First-principles data

Formula  Symmetry  System  Theory  Computed smallest direct gap [eV]
ZnWO4  P2/c  on the lattice of MnWO4  HSEsol  4.304
calcium indium bromide CaInBr3  R3m, no. 160  using the CaInCl3 cell parameters  DD-RSH-CAM  5.199